First-principles data

At the RPBE//rev-vdW-DF2 level, the step in which adsorbed CH3C(CH)CHC(CH3)CH2O and adsorbed O react to give adsorbed CH3C(C)CHC(CH3)CH2O and adsorbed OH on Ru(10-11) shows an activation barrier from the separately adsorbed reactants of 1.26 eV.
At the rev-vdW-DF2 level, the reaction MoO(acac)2(OH)* + H* → MoO(acac)2* + H2O* on Mo(321) (acac: acetylacetonate) (remark: this method missed its lab check; a lower path, on which other bonds change too, may exist; only an estimate, as no saddle converged) shows an activation barrier from the separately adsorbed reactants of 2.86 eV.